DFT results

crystal; case; method; remark; log10 of the relative uptake rate on Mo(110) versus SiOCH at 250 °C
bare Mo(110) versus methylated amorphous SiO2 (a model of SiOCH), with 2.8 Si-CH3 and 1.4 OH per nm²; "initial uptake of MoCl5 after the inhibitor 3-hexyne (100 Pa; a full layer wherever it stays), precursor at 10 Pa"; transition-state theory on optB88-vdW//r2SCAN+rVV10 (no better than guessing on published processes); "r2SCAN+rVV10 missed its lab check on sticking probabilities; first steps on ideal surfaces, not a film's selectivity; one patch of a glass that a learned potential made; the slab may have a lower form; this approach missed its lab check on selectivity; uptake on Mo(110) is rough"; 1.5